| Compound | Symmetry | Method | Remark | Result |
|---|---|---|---|---|
| Sr2Sb2O2Se3 | C2/m, monoclinic | r²SCAN + SOC | The undoped crystal's own electrons and holes change the coefficient by 10 μV/K or more up to 10¹⁸ per cm³ at 900 K, and the second set's often at heavier doping and lower temperature too. Those values hang on the gap, and on giving electrons and holes the same relaxation time. r2SCAN usually makes a gap too narrow. HSE06 gives these bands a gap of 1.12 eV | ni at 600 K 8.5e+15 cm^-3; ni at 900 K 3.3e+17 cm^-3 |
| Cu2Ga2Te3S | C2 | HSE06 + SOC | - | ni at 900 K 7.3e+15 cm^-3 |
| YAuPb | F-43m, cubic | HSE06 + SOC | - | ni at 300 K 6e+19 cm^-3; ni at 600 K 8.9e+19 cm^-3; ni at 900 K 1.3e+20 cm^-3 |
| monoclinic NiP2 | - | r²SCAN + SOC | The undoped crystal's own electrons and holes change the coefficient by 10 μV/K or more up to 10¹⁹ per cm³ at 600 K and up to 10²⁰ at 900 K, and the second set's often at heavier doping and lower temperature too. Those values, of which some even have their sign reversed, hang on the gap, and on giving electrons and holes the same relaxation time. r2SCAN usually makes a gap too narrow | ni at 300 K 3.8e+15 cm^-3; ni at 600 K 1.4e+18 cm^-3; ni at 900 K 1.4e+19 cm^-3 |
| B2 RhGa | Pm-3m, cubic | r²SCAN + SOC | The undoped crystal's own electrons and holes change the coefficient by 10 μV/K or more up to 10²¹ per cm³ at 300 K, up to 10²¹ at 600 K and up to 10²¹ at 900 K, and the second set's often at heavier doping and lower temperature too. Those values, of which some even have their sign reversed, hang on the overlap, and on giving electrons and holes the same relaxation time. HSE06 gives these bands no gap | ni at 300 K 4.7e+21 cm^-3; ni at 600 K 4.7e+21 cm^-3; ni at 900 K 4.9e+21 cm^-3 |
| MgCuP | Pnma, orthorhombic | r²SCAN + SOC | The undoped crystal's own electrons and holes change the coefficient by 10 μV/K or more up to 10¹⁸ per cm³ at 300 K, up to 10¹⁹ at 600 K and up to 10²⁰ at 900 K, and the second set's often at heavier doping and lower temperature too. Those values, of which some even have their sign reversed, hang on the gap, and on giving electrons and holes the same relaxation time. r2SCAN usually makes a gap too narrow. HSE06 gives these bands a gap of 0.50 eV | ni at 300 K 2.9e+17 cm^-3; ni at 600 K 5.8e+18 cm^-3; ni at 900 K 2.1e+19 cm^-3 |
| MgHfN2 | I41/amd, tetragonal | r²SCAN + SOC | - | ni at 600 K 5.7e+14 cm^-3; ni at 900 K 4.5e+16 cm^-3 |
| cubic Ag2O | - | r²SCAN + SOC | The undoped crystal's own electrons and holes change the coefficient by 10 μV/K or more up to 10¹⁹ per cm³ at 300 K, up to 10²⁰ at 600 K and up to 10²⁰ at 900 K, and the second set's often at heavier doping and lower temperature too. Those values, of which some even have their sign reversed, hang on the gap, and on giving electrons and holes the same relaxation time. r2SCAN usually makes a gap too narrow. HSE06 gives these bands a gap of 0.99 eV | ni at 300 K 1.5e+18 cm^-3; ni at 600 K 1.4e+19 cm^-3; ni at 900 K 4e+19 cm^-3 |
| Al4Sb3As | P-43m | HSE06 + SOC | - | ni at 600 K 1.2e+14 cm^-3; ni at 900 K 1.4e+16 cm^-3 |
| SbAsTe3 | C2/m | r²SCAN + SOC | The undoped crystal's own electrons and holes change the coefficient by 10 μV/K or more up to 10¹⁸ per cm³ at 300 K, up to 10¹⁹ at 600 K and up to 10²⁰ at 900 K, and the second set's often at heavier doping and lower temperature too. Those values, of which some even have their sign reversed, hang on the gap, and on giving electrons and holes the same relaxation time. r2SCAN usually makes a gap too narrow. HSE06 gives these bands a gap of 0.35 eV | ni at 300 K 3.2e+17 cm^-3; ni at 600 K 7.3e+18 cm^-3; ni at 900 K 3.2e+19 cm^-3 |
| BiRhS | P213, cubic | r²SCAN + SOC | The undoped crystal's own electrons and holes change the coefficient by 10 μV/K or more up to 10¹⁹ per cm³ at 600 K and up to 10²⁰ at 900 K, and the second set's often at heavier doping and lower temperature too. Those values hang on the gap, and on giving electrons and holes the same relaxation time. r2SCAN usually makes a gap too narrow. HSE06 gives these bands a gap of 0.74 eV | ni at 300 K 1.2e+16 cm^-3; ni at 600 K 3.2e+18 cm^-3; ni at 900 K 2.8e+19 cm^-3 |
| Hg3SeS2 | Cmc21 | HSE06 + SOC | - | ni at 300 K 2e+16 cm^-3; ni at 600 K 6.2e+17 cm^-3; ni at 900 K 2.7e+18 cm^-3 |
| Ge2SeS | P21/m, monoclinic | HSE06 + SOC | - | ni at 900 K 1.7e+16 cm^-3 |
| Li3YBi2 | P-3m1 | r²SCAN + SOC | The undoped crystal's own electrons and holes change the coefficient by 10 μV/K or more up to 10²⁰ per cm³ at 300 K, up to 10²⁰ at 600 K and up to 10²⁰ at 900 K, and the second set's often at heavier doping and lower temperature too. Those values, of which some even have their sign reversed, hang on the overlap, and on giving electrons and holes the same relaxation time. r2SCAN can close a real gap. HSE06 gives these bands no gap | ni at 300 K 1.5e+20 cm^-3; ni at 600 K 1.8e+20 cm^-3; ni at 900 K 2.2e+20 cm^-3 |
| CaBi2Se4 | R-3m, rhombohedral | r²SCAN + SOC | The undoped crystal's own electrons and holes change the coefficient by 10 μV/K or more up to 10¹⁸ per cm³ at 600 K and up to 10¹⁹ at 900 K, and the second set's often at heavier doping and lower temperature too. Those values, of which some even have their sign reversed, hang on the gap, and on giving electrons and holes the same relaxation time. r2SCAN usually makes a gap too narrow. HSE06 gives these bands a gap of 0.58 eV | ni at 300 K 1.7e+15 cm^-3; ni at 600 K 3.4e+17 cm^-3; ni at 900 K 3e+18 cm^-3 |
| BaSn2 | P-3m1, trigonal | HSE06 + SOC | - | ni at 300 K 1.3e+19 cm^-3; ni at 600 K 3.4e+19 cm^-3; ni at 900 K 6.5e+19 cm^-3 |
| GeSbS | Pnna, orthorhombic | r²SCAN + SOC | - | ni at 900 K 1.3e+16 cm^-3 |
| Cu2GaAlTe4 | I-4 | HSE06 + SOC | - | ni at 900 K 9.3e+15 cm^-3 |
| stannite Cu2CdSnTe4 | - | r²SCAN + SOC | The undoped crystal's own electrons and holes change the coefficient by 10 μV/K or more up to 10¹⁹ per cm³ at 300 K, up to 10²⁰ at 600 K and up to 10²⁰ at 900 K, and the second set's often at heavier doping and lower temperature too. Those values, of which some even have their sign reversed, hang on the gap, and on giving electrons and holes the same relaxation time. r2SCAN usually makes a gap too narrow. HSE06 gives these bands a gap of 0.51 eV | ni at 300 K 2.5e+18 cm^-3; ni at 600 K 1.3e+19 cm^-3; ni at 900 K 3.2e+19 cm^-3 |
| Hf2ZrNi4Sb4 | I-42m, tetragonal | r²SCAN + SOC | The undoped crystal's own electrons and holes change the coefficient by 10 μV/K or more up to 10¹⁸ per cm³ at 600 K and up to 10¹⁹ at 900 K, and the second set's often at heavier doping and lower temperature too. Those values, of which some even have their sign reversed, hang on the gap, and on giving electrons and holes the same relaxation time. HSE06 gives these bands a gap of 0.87 eV | ni at 600 K 1.3e+17 cm^-3; ni at 900 K 3.4e+18 cm^-3 |
| cubic Rb2SnBr6 | - | r²SCAN + SOC | - | ni at 900 K 9.9e+15 cm^-3 |
| Cu2CdSiSeS3 | Cm | r²SCAN + SOC | The undoped crystal's own electrons and holes change the coefficient by 10 μV/K or more up to 10¹⁸ per cm³ at 900 K, and the second set's often at heavier doping and lower temperature too. Those values hang on the gap, and on giving electrons and holes the same relaxation time. r2SCAN usually makes a gap too narrow. HSE06 gives these bands a gap of 2.08 eV | ni at 900 K 3.6e+16 cm^-3 |
| YNbRh2Sb2 | Pmn21, orthorhombic | r²SCAN + SOC | The undoped crystal's own electrons and holes change the coefficient by 10 μV/K or more up to 10¹⁸ per cm³ at 600 K and up to 10¹⁹ at 900 K, and the second set's often at heavier doping and lower temperature too. Those values hang on the gap, and on giving electrons and holes the same relaxation time. HSE06 gives these bands a gap of 1.07 eV | ni at 600 K 9.5e+16 cm^-3; ni at 900 K 2.2e+18 cm^-3 |
| LaAg3Se3 | R-3, rhombohedral | HSE06 + SOC | - | ni at 900 K 6.5e+14 cm^-3 |
| La2H5 | I41/amd, tetragonal | HSE06 + SOC | - | ni at 300 K 9.4e+20 cm^-3; ni at 600 K 9.9e+20 cm^-3; ni at 900 K 1.1e+21 cm^-3 |
| ScTaS4 | P2/m, monoclinic | r²SCAN + SOC | The undoped crystal's own electrons and holes change the coefficient by 10 μV/K or more up to 10¹⁸ per cm³ at 300 K, up to 10¹⁹ at 600 K and up to 10²⁰ at 900 K, and the second set's often at heavier doping and lower temperature too. Those values, of which some even have their sign reversed, hang on the gap, and on giving electrons and holes the same relaxation time. r2SCAN usually makes a gap too narrow. HSE06 gives these bands a gap of 0.70 eV | ni at 300 K 9.7e+16 cm^-3; ni at 600 K 6.3e+18 cm^-3; ni at 900 K 3.3e+19 cm^-3 |
| AgSnSeF | P4/nmm | r²SCAN + SOC | The undoped crystal's own electrons and holes change the coefficient by 10 μV/K or more up to 10¹⁸ per cm³ at 900 K, and the second set's often at heavier doping and lower temperature too. Those values hang on the gap, and on giving electrons and holes the same relaxation time. r2SCAN usually makes a gap too narrow. HSE06 gives these bands a gap of 1.60 eV | ni at 600 K 2.1e+15 cm^-3; ni at 900 K 2e+17 cm^-3 |
| AgCuHgSnS4 | I-4, tetragonal | HSE06 + SOC | - | ni at 600 K 1.9e+16 cm^-3; ni at 900 K 4.2e+17 cm^-3 |
| Bi2GeSe4 | R3m | r²SCAN + SOC | The undoped crystal's own electrons and holes change the coefficient by 10 μV/K or more up to 10¹⁹ per cm³ at 300 K, up to 10²⁰ at 600 K and up to 10²⁰ at 900 K, and the second set's often at heavier doping and lower temperature too. Those values, of which some even have their sign reversed, hang on the overlap, and on giving electrons and holes the same relaxation time. r2SCAN can close a real gap. HSE06 gives these bands a gap of 0.03 eV | ni at 300 K 1.4e+19 cm^-3; ni at 600 K 4.6e+19 cm^-3; ni at 900 K 9.1e+19 cm^-3 |
| Cs2Pd3Se4 | Fmmm, orthorhombic | r²SCAN + SOC | The undoped crystal's own electrons and holes change the coefficient by 10 μV/K or more up to 10¹⁸ per cm³ at 900 K, and the second set's often at heavier doping and lower temperature too. Those values hang on the gap, and on giving electrons and holes the same relaxation time. r2SCAN usually makes a gap too narrow. HSE06 gives these bands a gap of 1.80 eV | ni at 600 K 4.1e+15 cm^-3; ni at 900 K 4e+17 cm^-3 |
| Sr2GeTe2S2 | P21/m, monoclinic | HSE06 + SOC | - | ni at 600 K 2e+15 cm^-3; ni at 900 K 1e+17 cm^-3 |
| Cu2HgSnTeSe3 | Cm, monoclinic | r²SCAN + SOC | The undoped crystal's own electrons and holes change the coefficient by 10 μV/K or more up to 10²⁰ per cm³ at 300 K, up to 10²⁰ at 600 K and up to 10²⁰ at 900 K, and the second set's often at heavier doping and lower temperature too. Those values, of which some even have their sign reversed, hang on the overlap, and on giving electrons and holes the same relaxation time. r2SCAN can close a real gap | ni at 300 K 1.3e+19 cm^-3; ni at 600 K 2.9e+19 cm^-3; ni at 900 K 5.6e+19 cm^-3 |